Calculated properties

We ran r2SCAN ΔSCF on r2SCAN+rVV10 geometries on an N atom (in C8H19N2OW; bonded to C and W; one of 2 alike) of the adsorbed product of the step O-W(NtBu)2(NMe2)* + H2O → O-W(NtBu)2(OH)* + HNMe2 (earlier: W(NtBu)2(NMe2)2 binds at O-H and loses NMe2 as HNMe2) on α-cristobalite SiO2(101) with 4.9 single silanols per nm² (coverage 0.61 per nm²) (remark: its lab check passed, but had no case like this; the product may have lower forms) and found that its core-level N 1s binding energy (from the vacuum level of the adsorbate-free surface, calibrated to one measured line) is 402.67 eV.
When a surface N atom (bonded to H and Si, and to Ti of the adsorbate; accepting an H bond from N, donating an H bond to N; level with the adsorbate-free surface's top heavy atom) beside the adsorbed product of the step N-Ti(NMe2)3* + NH3 → N-Ti(NH2)(NMe2)2* + HNMe2 (earlier: Ti(NMe2)4 binds at N-H and loses NMe2 as HNMe2) on NH2- and NH-covered beta-phase Si3N4(0001) (6.0 and 6.0 per nm², respectively) (adsorbed at a surface density of 0.67 × 10¹⁴ per cm²) is calculated with PBEsol ΔSCF on r2SCAN+rVV10 geometries (remark: its lab check passed, but had no case like this; the product may have lower forms), the core-level N 1s binding energy (from the vacuum level of the adsorbate-free surface, calibrated to one measured line) is 400.55 eV and the core-level N 1s binding-energy shift (relative to the substrate's own line) is 0.00 eV.